Calculations on substitutional Y on the La site (Y<sub>La</sub>) in KLaSiS<sub>4</sub> (P2<sub>1</sub>/m) (1-in-4 replacement) with DFT-PBEsol yield a substitutional energy of 0.35 eV. Calculations on RbPb2AsBr2 (P-6m2) with HSEsol yield a calculated minimum direct band gap of 0.442 eV. Calculations on Sc<sub>2</sub>InN<sub>3</sub> (Pmmm) with DFT (LDA) (remark: doubtful: it includes the strain energy of another functional's geometry) yield a heat of formation of -1.49 eV per atom. With DFT-PBEsol, we obtain for a (001) film of TiAu2 (about 13 Å thick, with Hg for the outermost Au) a mean density of states in a window of roughly ±0.2 eV centred on E<sub>F</sub> of 0.721 states/eV per atom and a highest spin moment of any atom of 0.465 Bohr magnetons. With DFT-PBEsol, we obtain for substitutional In on the Pt site (In<sub>Pt</sub>) in PtTe (R-3m) (1-in-14 replacement) (remark: doubtful) a substitutional energy of 0.77 eV. Calculations on neutral interstitial O (O<sub>i</sub>) in PdNi<sub>2</sub> (P-3m1) (calculated in a cell of 27 atoms) with DFT-PBE yield a mean density of states in a window of roughly ±0.4 eV centred on E<sub>F</sub> of 1.448 states/eV per atom, a spin polarization near the Fermi level of -57.89 % and a highest spin moment of any atom of 0.766 Bohr magnetons. Calculations on Ba<sub>3</sub>SrSi<sub>8</sub> (R32) with r2SCAN+rVV10 (remark: doubtful: so small a gap may close between the k-points) yield a calculated energy gap of 0.09 eV. With MACE-MPA-0 (machine-learned potential), we obtain for the (110) surface of HfSiO4 (I41/amd) (4.7 Å film) a surface energy of 1.23 J m-2. Calculations on a (001)-oriented surface of palladium diantimonide (PdSb<sub>2</sub>) (C2/c) (9.0 Å thick film) with DFT-PBEsol yield a surface energy of 0.84 J m-2. With PBE+rVV10L, we obtain for a (110)-oriented surface of SrPdCdGa<sub>2</sub> (P4/nmm) (8.8 Å thick film) a WF of 3.59 eV. Calculations on the (001) surface of orthorhombic CoTe2 (Pnnm) (3.9 Å film) with DFT-PBE (remark: doubtful) yield a magnetic moment per atom of 0.00 μB/atom. Calculations on body-centered tetragonal indium with DFT-PBE yield a mean density of states in a window of roughly ±0.4 eV centred on E<sub>F</sub> of 0.463 states/eV per atom. With PBE+D3(BJ), we obtain for a sheet of YBr3 (C2/m) (1 layer) an electron affinity of 3.46 eV. With DFT-PBEsol, we obtain for a (10-10)-oriented surface of ruthenium (Ru) (14.0 Å thick film) a mean density of states in a window of roughly ±0.2 eV centred on E<sub>F</sub> of 1.230 states/eV per atom. Calculations on AlGa<sub>2</sub>As<sub>3</sub> (Cm) with DFT-r2SCAN yield a lattice constant a of 6.922 Å, a lattice constant b of 11.99 Å and a c of 6.590 Å. With PBE0@PBE, we obtain for a (010)-oriented surface of AgTlSe (Pnma) (11.5 Å thick film) a calculated energy gap of 2.22 eV.